Computed values

TASK predicts that Ga$_{6}$As$_{3}$P$_{2}$Sb (space group Cm, monoclinic) (+3% [001] uniaxial strain) has a strong optical absorption onset E$_{onset}$ at 10 μm⁻¹ of 1.848 eV, a spectral reflectance at 589 nm of 37.73 %, a n at 193 nm of 1.618 and an imaginary refractive index (193 nm) of 2.741.

WC gives RbBaP (space group F$\bar{4}$3m, cubic) (at the lattice parameters of KBaP) a strong optical absorption onset E$_{onset}$ at 10 μm⁻¹ of 1.920 eV, a spectral reflectance at 589 nm of 33.60 %, a n at 589 nm of 3.536, an imaginary refractive index (589 nm) of 0.853, a n at 193 nm of 1.045 and an imaginary refractive index (193 nm) of 1.755.

SCAN gives HSbS$_{2}$ (space group C2/m, monoclinic) a strong optical absorption onset E$_{onset}$ at 10 μm⁻¹ of 2.485 eV, a spectral reflectance at 589 nm of 31.11 %, a n at 589 nm of 3.498, an imaginary refractive index (589 nm) of 0.280, a n at 193 nm of 1.264 and an imaginary refractive index (193 nm) of 1.677.

r²SCAN predicts that Cs$_{2}$PbZn$_{2}$S$_{4}$ (space group C2/m, monoclinic) has a strong optical absorption onset E$_{onset}$ at 10 μm⁻¹ of 3.392 eV, a spectral reflectance at 589 nm of 19.06 %, a n at 589 nm of 2.550, an imaginary refractive index (589 nm) of 0.000, a n at 193 nm of 1.757 and an imaginary refractive index (193 nm) of 1.279.

Experimentally, unstrained AgAlSe2 (chalcopyrite, I-42d) has a refractive index of 2.47. r2SCAN0 gives chalcopyrite AgAlSe$_{2}$ (space group I$\bar{4}$2d, tetragonal) (+1.6% [110] uniaxial strain) a strong optical absorption onset E$_{onset}$ at 10 μm⁻¹ of 4.522 eV, a spectral reflectance at 589 nm of 16.39 %, a n at 589 nm of 2.360, an imaginary refractive index (589 nm) of 0.000, a n at 193 nm of 2.695 and an imaginary refractive index (193 nm) of 1.303.

r²SCAN gives LuCuO$_{3}$ (space group Pbcm, orthorhombic) ([010]–[001] shear strain: +2.25%) a strong optical absorption onset E$_{onset}$ at 10 μm⁻¹ of 1.540 eV, a spectral reflectance at 589 nm of 36.51 %, a n at 589 nm of 2.699, an imaginary refractive index (589 nm) of 1.823, a n at 193 nm of 1.948 and an imaginary refractive index (193 nm) of 0.453.

LAK gives In$_{3}$Al$_{3}$As$_{5}$Sb (space group P3m1, trigonal) a strong optical absorption onset E$_{onset}$ at 10 μm⁻¹ of 2.510 eV, a spectral reflectance at 589 nm of 31.17 %, a n at 589 nm of 3.511, an imaginary refractive index (589 nm) of 0.236, a n at 193 nm of 1.299 and an imaginary refractive index (193 nm) of 2.561.

As measured, MgSiO3 (clinoenstatite) has a refractive index of 1.654 (at 589 nm, single value for biaxial crystal). B3LYP predicts that akimotoite (MgSiO$_{3}$) has a strong optical absorption onset E$_{onset}$ at 10 μm⁻¹ of 9.121 eV, a spectral reflectance at 589 nm of 6.055 %, a n at 589 nm of 1.653, an imaginary refractive index (589 nm) of 0.000, a n at 193 nm of 1.759 and an imaginary refractive index (193 nm) of 0.000.